Q: What does PBE0-D3(BJ) on r²SCAN+rVV10 geometries give for the reaction Si-CH3 + HBr → Si-Br + CH4 of one molecule with one Si-CH3 bond in hydrogenated amorphous silicon carbide (a-SiC:H, 42 at.% H, Si40C44H60 cell) (at one 1.87 Å bond picked for a low transition state, with the attacked Si bonded to 1 H and 3 C, and the leaving C to 3 H and 1 Si at angles of 107°, 112° and 114° to the bond) (remark: barely checked against measurements; the glass is a bond-switching model; probably about 0.2 eV too low, to judge by coupled cluster on molecules; a higher saddle may lie on the way)?
A: The energy of the transition state with respect to the separated reactants (free molecule and glass) is 0.70 eV and the transition-state energy above the molecule's lowest state beside the bond is 0.74 eV.

Task: estimate the r²SCAN+rVV10 result for the reaction S-S + H2O → S-OH + H-S of one molecule with one S-S bond in a-GeS2 (at one 2.05 Å bond picked as typical, with the attacked S bonded to 1 S and 1 Ge, and the leaving S to 1 S and 1 Ge at an angle of 101° to the bond) (remark: barely checked against measurements; a learned potential made the glass; probably about 0.2 eV too low, to judge by coupled cluster on molecules; the highest of 2 saddles).
Answer: energy of the transition state with respect to the separated reactants (free molecule and glass) 2.47 eV and transition-state energy above the molecule's lowest state beside the bond 2.85 eV

Q: What does r²SCAN+rVV10 give for the etch step (*N)2SiF2 + Cl(g) → (*N)SiClF2 + *N• (Cl• breaking the Si-N back bond, from the Si side; once the site has reacted with 1 HF) on amorphous Si3N4 with 4.3 F and 4.3 NH per nm² (at a site where one Si atom starts bonded to F at 1.58, F at 1.58, N at 1.73, N at 1.74 Å, 1.16 nm² cell) (remark: this method missed its lab check on barriers; a barrierless path may exist; a higher saddle may lie on the way; a lower path may exist; any barrier to the etchant's arrival is left out; its edge-sharing tetrahedra may be unusually reactive; one patch of a glass that a learned potential made; one site of one small amorphous model; semilocal DFT tends to lower or remove radicals' barriers; the saddle covers only a later part of the step; the surface is metastable, as it has a lower form; without the halogen atom's spin-orbit coupling)?
A: The energy of the transition state relative to the isolated reactants is -0.11 eV.

Q: What does RPBE//r²SCAN+rVV10 give for the reaction NH2(g) + H* → NH3(g) (abstraction by a radical) at a surface N adatom on H-covered InN(0001)-(2×2) surface with N adatoms (1.30 nm² cell) (remark: r2SCAN+rVV10 missed its lab check on barriers)?
A: The apparent activation energy (TS relative to the separated reactants) is -0.43 eV and the energy barrier of the reverse surface reaction, from adsorbed products is 0.04 eV.